r²SCAN on HSE06 geometries gives a Cuᵢ-Mg_Hf pair in monoclinic HfO₂ (charge +2, spin 1/2, about C1 symmetry, nucleus: Hf with 7 O at 2.06 to 2.18 Å, 2.17 Å from the atom with the most spin) (remark: hardly checked against measurements for such a metal; the isotropic part lacks core polarization) an A_iso(¹⁷⁷Hf) of -17.0 MHz and a ¹⁷⁷Hf anisotropic hyperfine parameter b (A∥ = a + 2b) of -0.56 MHz.